First-principles data

Q: What does rMS-RPBEl give for the (100) TiNbAu surface in P4/nmm, no. 129 (8.3 Å thick layer)?
A: The density of states within about 0.2 eV of the Fermi level is 0.915 states/eV per atom.

Task: estimate the DFT-PBEsol result for the (111) PdZn3 surface in Pm-3m, no. 221 (8.8 Å thick layer).
Answer: density of states within about 0.2 eV of the Fermi level 0.459 states/eV per atom

Q: What does DFT (r2SCAN) give for the (101) Au4Cu surface in I4/mmm, no. 139 (11.3 Å thick layer)?
A: The density of states within about 0.2 eV of the Fermi level is 0.283 states/eV per atom.

Task: estimate the DFT (LDA) result for a film with its surfaces parallel to the (10-10) planes of YNi2Ge (about 10 Å thick, orientation given in the ordered crystal's axes, with gold in place of the outermost nickel).
Answer: density of states within about 0.2 eV of the Fermi level 0.664 states/eV per atom

Task: estimate the DFT-PBEsol result for the (010) Ta11Nb surface in Cmmm, no. 65 (7.0 Å thick layer).
Answer: density of states within about 0.2 eV of the Fermi level 1.353 states/eV per atom

Task: estimate the r2SCAN+D3(BJ) result for the (10-11) surface of Y4SeS2 in R-3m (16.6 Å film).
Answer: density of states within about 0.2 eV of the Fermi level 0.574 states/eV per atom

Q: What does hybrid DFT (HSE06) give for the (100) VCoNi2Si5 surface in Imm2, no. 44 (7.6 Å thick layer)?
A: The density of states within about 0.2 eV of the Fermi level is 0.286 states/eV per atom.

Q: What does DFT (r2SCAN) give for the (0001) surface of Mn3N2 in R-3c (9.1 Å film)?
A: The density of states within about 0.2 eV of the Fermi level is 0.515 states/eV per atom, the spin polarisation near the Fermi level is 9.92 % and the largest spin moment on one atom is 3.393 μB.

Task: estimate the DFT (r2SCAN) result for the (11-20) HfTi2MoN4 surface in P-3m1, no. 164 (5.9 Å thick layer) (remark: doubtful: the cells may differ in a second way, such as a distortion that only some of them made, so their differences needn't come from the stated change).
Answer: density of states within about 0.2 eV of the Fermi level 0.380 states/eV per atom

Q: What does hybrid DFT (HSE06) give for the (10-10) Zr6Al2P surface in P-62m, no. 189 (19.5 Å thick layer)?
A: The density of states within about 0.2 eV of the Fermi level is 0.634 states/eV per atom.

Q: What does DFT (r2SCAN) give for LaAu4 in I4/mmm, no. 139?
A: The density of states within about 0.2 eV of the Fermi level is 0.328 states/eV per atom.

Q: What does DFT (r2SCAN) give for the (11-20) TiTaW surface in P3m1, no. 156 (9.0 Å thick layer)?
A: The density of states within about 0.2 eV of the Fermi level is 1.061 states/eV per atom.

Q: What does hybrid DFT (HSE06) give for the (100) surface of Ti3Ta in Imm2 (7.0 Å film)?
A: The density of states within about 0.2 eV of the Fermi level is 0.753 states/eV per atom.

Q: What does hybrid DFT (HSE06) give for the (100) PdPtGe surface in I-4m2, no. 119 (4.0 Å thick layer) (remark: doubtful)?
A: The density of states within about 0.2 eV of the Fermi level is 0.402 states/eV per atom.

Q: What does DFT (LDA) give for the (110) Ta4Ru5Zn surface in P4/mmm, no. 123 (6.7 Å thick layer) (remark: doubtful)?
A: The density of states within about 0.2 eV of the Fermi level is 0.746 states/eV per atom.

Q: What does HSEsol give for Ti2Co3Al2 in R3m, no. 160?
A: The density of states within about 0.2 eV of the Fermi level is 0.473 states/eV per atom, the spin polarisation near the Fermi level is 27.76 % and the largest spin moment on one atom is 2.031 μB.

Task: estimate the r2SCAN+D3(BJ) result for the (110) Rh2CuAl surface in Fm-3m, no. 225 (4.2 Å thick layer) (remark: doubtful).
Answer: density of states within about 0.2 eV of the Fermi level 0.986 states/eV per atom

Q: What does DFT (r2SCAN) give for the (100) MnCo5Ga2 surface in I4/mmm, no. 139 (6.0 Å thick layer)?
A: The density of states within about 0.2 eV of the Fermi level is 0.679 states/eV per atom, the spin polarisation near the Fermi level is -36.79 % and the largest spin moment on one atom is 3.721 μB.

Task: estimate the hybrid DFT (HSE06) result for the (11-20) surface of CaScCu2Ga2 in P-3m1 (8.6 Å film).
Answer: density of states within about 0.2 eV of the Fermi level 0.458 states/eV per atom

Q: What does hybrid DFT (HSE06) give for the (100) HfCu4Zn4 surface in I4/mmm, no. 139 (4.2 Å thick layer) (remark: doubtful)?
A: The density of states within about 0.2 eV of the Fermi level is 0.292 states/eV per atom.

Task: estimate the MS1 result for the (001) surface of Ru2CuAl3 in Pmma (12.6 Å film).
Answer: density of states within about 0.2 eV of the Fermi level 0.576 states/eV per atom

Task: estimate the HISS result for the (100) ScMo5 surface in Cmmm, no. 65 (11.1 Å thick layer).
Answer: density of states within about 0.2 eV of the Fermi level 0.560 states/eV per atom

Task: estimate the r2SCAN+SOC result for the (001) V6W5Mo surface in Immm, no. 71 (12.9 Å thick layer).
Answer: density of states within about 0.2 eV of the Fermi level 0.873 states/eV per atom

Q: What does HISS give for the (110) Ti3Mo2Pt surface in P4/mmm, no. 123 (6.7 Å thick layer)?
A: The density of states within about 0.2 eV of the Fermi level is 0.774 states/eV per atom.

Task: estimate the DFT-PBEsol result for a film with its surfaces parallel to the (110) planes of MgMnAu2 (about 9 Å thick, with zinc in place of the outermost magnesium) (remark: doubtful).
Answer: density of states within about 0.2 eV of the Fermi level 0.484 states/eV per atom and spin polarisation near the Fermi level -8.29 %

Q: What does rMS-RPBEl give for a film with its surfaces parallel to the (100) planes of AuGeTe4 (~10 Å thick, indexed on the ordered crystal's axes)?
A: The density of states within about 0.2 eV of the Fermi level is 0.600 states/eV per atom.

Q: What does DFT (r2SCAN) give for the (11-20) Zr10Ga6N surface in P-31m, no. 162 (8.1 Å thick layer)?
A: The density of states within about 0.2 eV of the Fermi level is 0.991 states/eV per atom.

Q: What does WC give for the (10-10) Y6RuSb2 surface in P-62m, no. 189 (21.1 Å thick layer)?
A: The density of states within about 0.2 eV of the Fermi level is 0.997 states/eV per atom.

Q: What does r2SCAN+SOC give for the (001) SrPtIn surface in P213, no. 198 (10.5 Å thick layer)?
A: The density of states within about 0.2 eV of the Fermi level is 0.483 states/eV per atom.

Q: What does HSE12s give for the (100) surface of Ba2Y2Bi2S in I4/mmm (5.2 Å film)?
A: The density of states within about 0.2 eV of the Fermi level is 1.226 states/eV per atom.

Task: estimate the DFT (r2SCAN) result for the (11-20) Pt2NiAg surface in R-3m, no. 166 (6.8 Å thick layer).
Answer: density of states within about 0.2 eV of the Fermi level 0.692 states/eV per atom, spin polarisation near the Fermi level -26.50 % and largest spin moment on one atom 1.142 μB

Task: estimate the hybrid DFT (HSE06) result for the (001) surface of Mg5MnPt6 in Immm (18.7 Å film).
Answer: density of states within about 0.2 eV of the Fermi level 0.234 states/eV per atom, spin polarisation near the Fermi level 9.25 % and largest spin moment on one atom 4.409 μB